| compound | space group | case | method | result |
|---|---|---|---|---|
| Al6AsPSb4 | P1 | Sb_As[0] defect, 48-atom cell, from the pure elements | PET-OMat-S (machine-learned potential) | E_form 0.66 eV |
| COTi2 | I41/amd | - | PBEsol+DMFT | largest long-lived d-shell local moment in the paramagnetic state 0.092 Bohr magnetons; largest unscreened (instantaneous) d-shell local moment 1.503 Bohr magnetons |
| Ga3LaPt | Fmm2 | - | r²SCAN | cell volume per atom 20.1 Å³ per atom |
| C5Mo2Si2Ti | R3m | V_Mo[0] defect (site 2 of 2), 40-atom cell | HSEsol | density of states N(E) averaged over approximately EF ± 0.4 eV 0.227 states/eV per atom |
| mitrofanovite Pt3Te4 | - | Mo_Pt defect (next to 3 Pt and 3 Te), 1 in 12 | HSE06 | density of states N(E) averaged over approximately EF ± 0.4 eV 0.266 states/eV per atom |
| TiNiGe | P31m | neutral Ge vacancy (next to 3 Ni and 6 Ti), 27-atom cell, from the pure elements | r²SCAN | E_form 3.48 eV |
| Ti4Ru | R-3m | (11-20) surface, 4.4 Å film | r2SCAN+SOC | electron work function 4.21 eV |
| Ga3GeTa4V4 | P2/m | - | r²SCAN | average distance from Ga to its 6 nearest neighbors 2.531 angstrom; average distance from Ge to its 6 nearest neighbors 2.518 angstrom |